First-principles data

InMg₂N(112̄0) (space group R3̄m), film 9.6 angstroms in thickness by GGA-PBEsol -> surface energy per unit area 1.20 J/m²
V₂SeS (space group Pmc2₁) by SCAN -> calculated energy band gap 0.00 eV
AlGaSe₃, neutral vacant selenium site (next to 2 Al and 1 Ga) in a sheet, 60-atom cell, chemical potentials of the pure elements by MACE-MPA-0 (machine-learned potential) -> formation energy 2.18 eV
Y5N (space group R-3m), (11-20) surface, 5.2 Å film by GGA-PBEsol -> surface energy per unit area 1.29 J/m²